Calculated properties

| compound | symmetry | functional | remark | max. atomic spin moment ms [Bohr magnetons] |
|---|---|---|---|---|
| ordered Cd0.5Hg0.5V2O4 | F-43m | PBE | not the ground state | 2.051 |